First-principles data

amorphous In-Ga oxide (In:Ga = 1:2), O atom (bonded to 2 In and 2 Ga; to 1 In and 2 Ga without the defect; 3.64 Å from the defect) at an O vacancy holding one H (charge -1; as H on metal; the missing O was bonded to 2 In and 1 Ga; nearest metals In at 1.6 Å, Ga at 1.8 Å, In at 2.5 Å, Ga at 3.1 Å and Ga at 3.3 Å); r2SCAN (remark: such values missed their lab check; a learned potential made the glass; metals trap two of the electrons, and in HSE06 such forms are almost never as stable as charge +1); ¹⁷O quadrupole coupling constant (C_Q) -3.33 MHz; electric-field-gradient (EFG) asymmetry η 0.44